First-principles data

Compound	Space group	System	Method	Result
cubic TaFe₄In	F-43m	neutral N interstitial, supercell size: 24 atoms	r2SCAN	density of electronic states g(E) within roughly 0.4 eV on either side of the Fermi level 0.611 states/eV per atom; spin polarization near the Fermi level -15.70 %; total spin magnetic moment of the cell 33.61 μB; maximum atom-resolved spin moment 2.588 μB
trigonal InAl₃P₂Sb₂	P3m1	(11-20)-oriented surface, 4.2 Å thin film	SCAN+rVV10	ionization potential 5.7 eV
tetragonal dizirconium silicide (Zr₂Si)	I4/mcm	Na atom occupying a Si lattice site, 6.25% Na doping	PBEsol	density of electronic states g(E) within roughly 0.4 eV on either side of the Fermi level 0.641 states/eV per atom
tetragonal Ti₅In₁₁	P4mm	Sn atom occupying an In lattice site (site 1 of 7), substituted fraction x = 1/22	r2SCAN	unit-cell edge length a 4.244 Å; unit-cell edge length c 18.21 Å; doped-site bond distance d_avg, averaged over the 12 nearest neighbours 3.130 Å; ΔV_atom/V_atom 0.187 %